First-principles data

At the HISS level, Si_Fe in rhombohedral BiFeO3 [R3c] (1 out of 6) (remark: doubtful) shows a calculated largest gap near E_F of 2.489 eV.
According to GGA-PBEsol, F substituting for O in BNbO4 [F-43m] (1 in 16) has a calculated largest gap near E_F of 3.902 eV and a calculated electronic gap between occupied and empty levels of 0.216 eV.
According to r²SCAN, the (001) surface of GeSiO4 [P21/c] (4.7 Å film) has a calculated minimum direct band gap of 4.998 eV.
According to SevenNet-l3i5 (machine-learned potential), the (1 1 0) face of Ti4FeZn [P4/mmm] (4.2 Å thick) has a surface formation energy of 1.36 J m⁻².
At the HISS level, the (11-20) face of Ba4N2HBr [R-3m] (8.0 Å thick) shows a calculated minimum direct band gap of 1.686 eV.
According to BEEF-vdW, Si_In (site 5 of 5) in In5GaAs3Sb3 [Pmm2] (1 out of 10) (remark: doubtful) has a ΔE_sub of 1.02 eV.
According to r²SCAN, Mg3N2 [R-3c] has an atomic volume of 12.0 Å3/atom.
According to r²SCAN, Ge_Al in AgCd2AlTe4 [I-42m] (1 out of 4) has a unit cell dimension a of 6.485 Å, a unit cell dimension c of 12.64 Å, an average bond length at the dopant site (4 nearest neighbors) of 2.747 Å and a relative change in volume per atom of 0.857 %.